Computed values

HSE06 gives Li on Al's site next to S on N's site in wurtzite AlN (P63mc) (charge +2, spin 3/2, about C3v symmetry, nucleus: Al with 4 N at 1.85 to 1.94 Å and 1 Li at 2.58 Å, 1.94 Å from the atom with the most spin, mean of 3 alike) (remark: the ground state is unsure; the isotropic part lacks core polarization) a ²⁷Al Fermi contact coupling A_iso of -7.62 MHz and a ²⁷Al dipolar hyperfine coupling b (A∥ = a_iso + 2b) of 0.87 MHz. r2SCAN on HSE06 geometries gives the Al vacancy complexed with Hf on the Al site in sapphire (Al₂O₃) (charge -1, spin 1/2, about C1 symmetry, nucleus: Al with 6 O at 1.83 to 1.96 Å, 1.87 Å from the atom with the most spin) (remark: the isotropic part lacks core polarization) a ²⁷Al Fermi contact coupling A_iso of -22.8 MHz and a ²⁷Al dipolar hyperfine coupling b (A∥ = a_iso + 2b) of 1.00 MHz.